Computed values

Within r²SCAN, the (010) facet of KTlCdSnTe4 (space group I222) (16.8 Å thick film) is found to have an E_surf of 0.18 J/m².
The (001) facet of A15 molybdenum (5.6 Å thick film) was studied in HSE06 (remark: doubtful: it includes the strain energy of another functional's geometry), where its E_surf equals 3.35 J/m². In the lab, Mo (bcc, Im-3m) shows a mean surface energy of 2.2 J/m².
The (100) surface of Cs2PdHgCl6 (space group I4/mmm) (3.7 Å film) was studied in PBEsol, where its E_surf equals 0.19 J/m².
Within PBEsol, the (101) surface of RuIr5Ga4 (space group P4/mmm) (11.2 Å film) is found to have an E_surf of 2.24 J/m².
Within BLYP+D3, the (100) facet of NaMg2AlSe4 (space group I-42m) (9.4 Å thick film) (remark: doubtful: it includes the strain energy of another functional's geometry) is found to have an E_surf of 0.92 J/m².
The (110) surface of Rh2Sn (space group Pnma) (5.0 Å film) was studied in PET-OMAD-S (machine-learned potential), where its E_surf equals 1.63 J/m².
Within optPBE-vdW, the (10-11) surface of Co4Pd (space group R-3m) (4.4 Å film) (remark: doubtful: it includes the strain energy of another functional's geometry) is found to have an E_surf of 2.18 J/m².
Within optB88-vdW, the (001) facet of Sr2ZnO3 (space group C2/c) (5.9 Å thick film) (remark: doubtful: it includes the strain energy of another functional's geometry) is found to have an E_surf of 1.25 J/m².
Within BLYP, the (11-20) facet of Na4AgCl5 (space group R-3m) (7.9 Å thick film) (remark: doubtful: it includes the strain energy of another functional's geometry) is found to have an E_surf of 0.25 J/m².
Within r²SCAN, the (11-20) facet of V3Cr2Al2 (space group R-3m) (10.5 Å thick film) (remark: doubtful) is found to have an E_surf of 2.28 J/m².
Within r²SCAN, the (100) facet of V7Cr (space group I4/mmm) (8.3 Å thick film) is found to have an E_surf of 2.70 J/m².
Within PBEsol, the (10-10) facet of Ga6P5As (space group P31m) (5.8 Å thick film) is found to have an E_surf of 0.82 J/m².
Within vdW-DF-cx, the (001) facet of TiPt4 (space group Imma) (14.0 Å thick film) (remark: doubtful: it includes the strain energy of another functional's geometry) is found to have an E_surf of 2.42 J/m².
Within PBEsol, the (100) facet of Mg8Pd2Sn3 (space group Cmmm) (8.7 Å thick film) is found to have an E_surf of 0.60 J/m².
Within SOGGA, the (101) facet of Cu2ZnCl4 (space group I-42m) (14.2 Å thick film) (remark: doubtful: it includes the strain energy of another functional's geometry) is found to have an E_surf of 0.09 J/m².
Within HSE06, the (110) facet of Zr4NbZn5 (space group P4/mmm) (4.8 Å thick film) (remark: doubtful: it includes the strain energy of another functional's geometry) is found to have an E_surf of 1.79 J/m².